Computed values

OFR2 predicts that Pt₄AlGe₃ (Pmn2₁) has a volume per atom of 16.0 Å³/atom. derived from HSE06, and from the study of self-trapping (r2SCAN+rVV10, with the carrier's self-interaction removed) gives Rb₂GeS₃ (C2/m) a calculated band gap minus the self-trapped hole level depth of 2.30 eV. r2SCAN+rVV10 predicts that Cd₂(NH₃)F₄ (R3̄m) has a calculated band-gap energy of 3.28 eV. DFT (r2SCAN) predicts that TiFeGe (Pnma) has a bulk elastic modulus of 142 GPa. DFT (r2SCAN) gives Sc₃TiAs₄ (R3̄m) a bulk elastic modulus of 98 GPa. DFT (r2SCAN) predicts that the (210) surface of NiPtSi2 (P21/m) (no spin) has a workfunction of 5.17 eV. hybrid DFT (HSE06) predicts that K₂BiNbO₆ (Pmc2₁) has a calculated band-gap energy of 0.91 eV. r2SCAN+U gives LiMg₇Mo₁₆O₃₂ (P1) a theoretical density of 5.47 g cm⁻³ and an energy above the convex hull of competing phases of 10 meV atom⁻¹. DFT (r2SCAN) predicts that SrTa₂O₆ (P4₂/mnm) has a bulk elastic modulus of 184 GPa. DFT (r2SCAN) predicts that CaSi2O5 (P-1) has a net spin moment of 0.00 Bohr magnetons per atom. the single-layer tool (HSE06, on r2SCAN+rVV10's structure) predicts that P₁₅S₂ (Pc) has a HSE06 energy gap of a single layer in vacuum of 1.83 eV. r2SCAN+rVV10 gives LiVO₂(OH)₂ (P2₁) a net spin moment of 0.00 Bohr magnetons per atom.